Computed values

When Ca2Pt3Si (R-3m) is calculated with r2SCAN, the magnetic moment per atom is 0.00 μB/atom.